{"compound": "In3Ga2P4Sb", "space_group": "R3m", "system": "+1.6% biaxial strain in the (0001) plane", "method": "N12", "remark": "without LO-TO splitting", "maximum zone-center phonon frequency (no LO-TO splitting) [cm-1]": 359}
{"compound": "InAl4N2P3", "space_group": "R3m", "method": "SevenNet-l3i5 (machine-learned potential)", "remark": "without LO-TO splitting", "maximum zone-center phonon frequency (no LO-TO splitting) [cm-1]": 653}
{"compound": "monoclinic CuTa5", "space_group": "C2/m", "method": "DFT-r2SCAN", "remark": "without LO-TO splitting", "maximum zone-center phonon frequency (no LO-TO splitting) [cm-1]": 181}
{"compound": "TiCr2SiC4", "space_group": "P3m1", "method": "DFT-PBEsol", "remark": "without LO-TO splitting", "maximum zone-center phonon frequency (no LO-TO splitting) [cm-1]": 749}